First-principles data

crystalline HfWN2 on amorphous Al2O3 by r2SCAN (remark: a learned potential made the glass; this method failed its lab check) → effective work function 4.720 eV
cubic PrB$_6$(111)/hexagonal InN(10-10) interface by r2SCAN+rVV10 (remark: this method failed a lab check: work of separation) → work of separation 1.61 J/m²
MoRh$_3$/GaAs(001) Schottky junction by r2SCAN → interface energy 0.63 J/m²
ML PdSe$_2$ on a CoSi$_2$(111) electrode by r2SCAN+rVV10 (remark: the sheet didn't stay whole) → unrelaxed work of separation 2.422 J/m², spacing 2.215 Å, work function of the contact 5.291 eV, change of vacuum level on adding the sheet -0.158 eV